Calculated properties

r2SCAN run on CaMg2Ni9 [R-3m], (0001) surface, ending in Mg over 3 Ni finished: work function φ = 3.35 eV
r2SCAN run on CuAg5 [P4/mmm], (001)-oriented surface, outermost layer Ag, subsurface Ag, Ag and Cu finished: work function φ = 4.24 eV
r2SCAN run on Sc3SiSe2 [C2/c], (110)-oriented surface, outermost layer half a layer of Se, subsurface Sc finished: work function φ = 3.29 eV
r2SCAN run on TbPt2Sn [P6_3/mmc], (0001)-oriented surface, outermost layer half a layer of Pt, subsurface Sn finished: work function φ = 4.47 eV